Calculated properties

When conduction-band electrons in magnesium bismuthate (P42/mnm) is calculated with HSE06 + spin-orbit coupling, the thermoelectric power at room temperature and a carrier density of 1e+18 cm⁻³ is -297 μV K⁻¹, the thermoelectric power at room temperature and a carrier density of 1e+19 cm⁻³ is -124 μV K⁻¹ and the thermoelectric power at room temperature and a carrier density of 1e+20 cm⁻³ is -33 μV K⁻¹.
When electrons in AgCuIn2Sn2S8 (Imm2) is calculated with r2SCAN + spin-orbit coupling (remark: The undoped crystal's own electrons and holes change the coefficient by 10 μV/K or more up to 10¹⁸ per cm³ at 900 K, and the second set's often at heavier doping and lower temperature too. Those values hang on the gap, and on giving electrons and holes the same relaxation time. r2SCAN usually makes a gap too narrow. HSE06 gives these bands a gap of 1.38 eV), the thermoelectric power at room temperature and a carrier density of 1e+18 cm⁻³ is -285 μV K⁻¹, the thermoelectric power at room temperature and a carrier density of 1e+19 cm⁻³ is -119 μV K⁻¹ and the thermoelectric power at room temperature and a carrier density of 1e+20 cm⁻³ is -79 μV K⁻¹.
We ran HSE06 + spin-orbit coupling on hole transport in CdInSbS (R3m) and found that its thermoelectric power at room temperature and a carrier density of 1e+18 cm⁻³ is 143 μV K⁻¹, its thermoelectric power at room temperature and a carrier density of 1e+19 cm⁻³ is 161 μV K⁻¹ and its thermoelectric power at room temperature and a carrier density of 1e+20 cm⁻³ is 49 μV K⁻¹.
We ran HSE06 + spin-orbit coupling on hole transport in copper indium sulfide (Pna21) and found that its thermoelectric power at room temperature and a carrier density of 1e+18 cm⁻³ is 558 μV K⁻¹, its thermoelectric power at room temperature and a carrier density of 1e+19 cm⁻³ is 363 μV K⁻¹, its thermoelectric power at room temperature and a carrier density of 1e+20 cm⁻³ is 186 μV K⁻¹ and its thermoelectric power at room temperature and a carrier density of 1e+21 cm⁻³ is 66 μV K⁻¹.